First-principles data

At the DFT-PBE level, cubic perovskite lead hafnate shows a G_H of 89.66 GPa, a Young's modulus E in the Hill approximation of 227.7 GPa, a C11 of 310.6 GPa, a C12 of 92.02 GPa and a C44 of 78.53 GPa. According to DFT-PBE, ordered Ba0.5Ca0.5SnO3 (P4/mmm) has a G_H of 81.15 GPa, a Young's modulus E in the Hill approximation of 204.1 GPa, a C11 of 264.0 GPa, a C12 of 83.20 GPa and a C13 of 75.16 GPa. At the MACE-MPA-0 (machine-learned potential) level, Al3O6Ti (R3) shows a G_H of 110.9 GPa, a Young's modulus E in the Hill approximation of 283.8 GPa, a C11 of 408.2 GPa, a C12 of 168.8 GPa, a C13 of 119.2 GPa and a C33 of 327.1 GPa. As measured, unstrained SnSe (Pnma) has a shear modulus of 9.7 GPa (ultrasonic pulse echo). As measured, unstrained SnSe (α, Pnma) has a Young's modulus of 39 GPa and a Poisson's ratio of 0.22. According to PET-MAD-S 1.6 (machine-learned potential), rocksalt tin monoselenide (in the unit cell of PbSe) has a G_H of 22.36 GPa, a Young's modulus E in the Hill approximation of 55.55 GPa, a C11 of 81.37 GPa, a C12 of 13.25 GPa, a C44 of 16.76 GPa and a polycrystalline Poisson's ratio ν (Hill average) of 0.242. At the PET-OMat-S (machine-learned potential) level, yttrium niobate (P2_1/c) shows a G_H of 79.75 GPa and a Young's modulus E in the Hill approximation of 206.5 GPa. At the GFN1-xTB (tight binding) level, Al2Ga2NP3 (Pm) shows a G_H of 39.09 GPa, a Young's modulus E in the Hill approximation of 99.61 GPa, a highest Γ-point phonon frequency of the simulation cell of 424.6 cm⁻¹, a relative energy E_rel (reference: C2 ordering) of 7.739 meV per atom, a polycrystalline Poisson's ratio ν (Hill average) of 0.274 and an estimated Vickers hardness (empirical correlation) of 5.902 GPa. At the MACE-MPA-0 (machine-learned potential) level, lead scandium niobate (Amm2) shows a G_H of 44.28 GPa and a Young's modulus E in the Hill approximation of 114.6 GPa. When NiSi (Pnma) is measured, the Young's modulus is 132 GPa (average in polycrystalline thin film). At the MACE-MPA-0 (machine-learned potential) level, nickel monosilicide (Pmmn) (remark: doubtful: it relaxed to a cell whose proportions differ from the given one's by over 8%) shows a G_H of 80.38 GPa, a Young's modulus E in the Hill approximation of 210.2 GPa, a relative energy E_rel (reference: P213 structure) of -2.45 meV per atom, a polycrystalline Poisson's ratio ν (Hill average) of 0.308, a longitudinal wave velocity of the polycrystalline aggregate of 6.807 km/s and a v_t (polycrystal) of 3.587 km/s. According to MACE-MPA-0 (machine-learned potential), Mg2Sn2GeO8 (C2/m) has a G_H of 49.10 GPa, a Young's modulus E in the Hill approximation of 130.3 GPa, a polycrystalline Poisson's ratio ν (Hill average) of 0.327, a longitudinal wave velocity of the polycrystalline aggregate of 6.298 km/s, a v_t (polycrystal) of 3.192 km/s and an elastic Debye temperature θ_D of 454.2 K. At the MACE-MPA-0 (machine-learned potential) level, Fe2GaSi (P-6m2) shows a G_H of 75.42 GPa, a Young's modulus E in the Hill approximation of 191.3 GPa, a C11 of 260.6 GPa, a C12 of 117.1 GPa, a C13 of 64.19 GPa and a C33 of 234.8 GPa. According to MACE-MPA-0+D3(BJ) (machine-learned potential), ZnIn6SiN8 (Pm) has a G_H of 47.75 GPa, a Young's modulus E in the Hill approximation of 125.9 GPa, a polycrystalline Poisson's ratio ν (Hill average) of 0.319, a longitudinal wave velocity of the polycrystalline aggregate of 5.316 km/s, a v_t (polycrystal) of 2.743 km/s and an elastic Debye temperature θ_D of 373.9 K. At the optB88-vdW level, HfSSe (P3m1) shows a G_H of 26.55 GPa, a Young's modulus E in the Hill approximation of 65.09 GPa, a C11 of 131.1 GPa, a C12 of 26.10 GPa and a C13 of 11.48 GPa.